Computed values

gaseous La(NEtMe)2(OH)⁺, doublet, cation of: bis(ethylmethylamido)(hydroxo)lanthanum
functional: ωB97X-D3(BJ)
La Hirshfeld charge: 0.94 e
least positive Hirshfeld charge on one ethylmethylamido ligand: -0.06 e
most positive Hirshfeld charge on one ethylmethylamido ligand: 0.40 e
q$_{Hirshfeld}$(OH): -0.29 e
Hirshfeld atomic spin population of lanthanum: 0.03
lowest Hirshfeld spin population on one ethylmethylamido ligand: 0.00